| Formula | System | Functional | Remark | Result |
|---|---|---|---|---|
| Ta substitutional for Cu at the θ-CuAl2 (211) twin boundary | one solute atom per 0.74 nm² | r2SCAN meta-GGA | not checked against measurements; a lower, rearranged form isn't counted; may depend strongly on the coverage | solute-induced change in the work of separation per solute atom in the Rice-Wang model, lowest-energy site on either fracture surface (negative = embrittling) -0.30 eV; work of separation with solute minus that without, per area (solute at the most stable site of either fracture surface) -0.07 J/m2; solute segregation energy to the free surface of CuAl2, substitutional bulk reference, most favourable site on either fracture surface (negative favours segregation) -1.19 eV |
| Ir at the Σ3 (112)[1-10] symmetric tilt grain boundary in bcc Mo | one solute atom per 0.73 nm² | DFT (PBEsol) | only its sign in r2SCAN was checked against measurements | solute-induced change in the work of separation per solute atom in the Rice-Wang model, lowest-energy site on either fracture surface (negative = embrittling) -0.27 eV |
| sigma-5 (310)[001] symmetric tilt grain boundary in fcc Cu with Re impurity | one solute atom per 0.81 nm² | DFT (PBEsol) | only its sign in r2SCAN was checked against measurements | Rice-Wang change in work of separation per solute atom, solute left in its as-cleaved position (negative if embrittling) 1.54 eV |
| V at the Mo(110)/bcc Ta(110) coincidence interface | one solute atom per 0.63 nm², matched at 9:8 surface cells, rotated by 19.5°, Ta strained by 1.1% and 1.1% | RPBE | the same calculation in r2SCAN missed its lab check; an idealized interface, with no sites tried inside the Ta; an atom of the conductor has entered the other material | Rice-Wang change in work of separation per solute atom, solute on the Mo fracture surface (negative if embrittling) -0.04 eV |
| Cl at the W(001)/TiN(001) coincidence interface | one solute atom per 0.80 nm², matched at 8:9 surface cells, rotated by 45°, TiN strained by -0.2% and -0.2% | RPBE | the same calculation in r2SCAN missed its lab check; an idealized interface, with no sites tried inside the TiN; a lower, rearranged form isn't counted | Rice-Wang change in work of separation per solute atom, solute on the W fracture surface (negative if embrittling) -3.85 eV |
| Zr-segregated Ru(0001)/TaN(0001) coincidence interface, with TaN in the WC prototype and Ta-terminated | one solute atom per 1.01 nm², matched at 16:13 surface cells, rotated by 13.9°, TaN strained by 2.2% and 2.2% | r2SCAN meta-GGA | this method missed its lab check; an idealized interface, with no sites tried inside the TaN; the host has moments that may be an artifact; the conductor would break within itself first | ΔW_sep per solute atom (Rice-Wang), solute on the TaN fracture surface, negative for embrittlement 0.20 eV; solute effect on work of separation, ΔW_sep per unit area, solute on the TaN cleavage surface 0.03 J/m2 |
| interfacial Si in the Cu(111)/TaN(111) coincidence cell (rocksalt TaN terminated by Ta) | one solute atom per 0.72 nm², matched at 13:9 surface cells, rotated by 13.9°, TaN strained by -2.3% and -2.3% | r2SCAN meta-GGA | this method missed its lab check; an idealized interface, with no sites tried inside the TaN; the partner has distorted; the conductor would break within itself first | Rice-Wang change in work of separation per solute atom, solute on the Cu fracture surface (negative if embrittling) 0.15 eV; ΔW_sep per unit area, solute staying with the Cu slab on separation 0.03 J/m2 |
| copper at the coincidence-lattice interface between Rh(111) and the N-terminated (000-1) face of wurtzite-structure AlN | one solute atom per 0.75 nm², matched at 4:3 surface cells, rotated by 30°, AlN strained by -0.1% and -0.1% | r2SCAN meta-GGA | this method missed its lab check; an idealized interface, with no sites tried inside the AlN; includes a transfer of charge that parted faces wouldn't have | ΔW_sep per solute atom (Rice-Wang), solute on the AlN fracture surface, negative for embrittlement 0.09 eV; solute effect on work of separation, ΔW_sep per unit area, solute on the AlN cleavage surface 0.02 J/m2 |